Calculated properties

| crystal | space group | case | method | remark | result |
|---|---|---|---|---|---|
| Ba2Mn2O5 | Imma | - | r2SCAN+U | without LO-TO splitting | highest zone-center phonon 602 cm-1 |
| SrAg2GeSe4 | I222 | - | r2SCAN+rVV10 | - | energy above hull 0.0 meV/atom; cohesive energy 3.68 eV/atom; density 5.72 g/cm³ |
| Mg2PdO4 | Imma | - | DFT-r2SCAN | - | electron Frohlich coupling 1.31; electron polaron binding 95 meV; electron polaron mass 1.2 m_e; hole Frohlich coupling 1.83; hole polaron binding 136 meV; hole polaron mass 2.9 m_e |
| Li2ZnCl4 | Fd-3m | electrons | r2SCAN with spin–orbit coupling | - | highest power factor over relaxation time (300 K) 3.7 ×10¹⁰ W/(m K² s); highest power factor over relaxation time (600 K) 13 ×10¹⁰ W/(m K² s); highest power factor over relaxation time (900 K) 24 ×10¹⁰ W/(m K² s) |
| beta-HfNI | - | at 300 K | r2SCAN+rVV10 | - | frequency below which heat is carried in 100 nm grains (50%) 84 cm-1; frequency below which heat is carried in 100 nm grains (90%) 135 cm-1 |
| YbClF | P4/nmm | - | DFT-r2SCAN | - | highest mode slope 5.1 cm-1/GPa; highest mode Gruneisen parameter 0.96; least Gruneisen parameter of modes from 50 cm-1 0.96; bulk modulus 63 GPa |
| Ca2MgAsP | Cmc21 | mobile electrons | HSE06 with spin–orbit coupling | - | Seebeck coefficient at 300 K (doping 1e+18 per cm³) -410 μV/K; Seebeck coefficient at 300 K (doping 1e+19 per cm³) -218 μV/K; Seebeck coefficient at 300 K (doping 1e+20 per cm³) -71 μV/K; Seebeck coefficient at 300 K (doping 1e+21 per cm³) -39 μV/K |
| tetragonal GeP | - | - | DFT-r2SCAN | - | phonon energy below which half of the resistivity at 77 K lies 18 meV |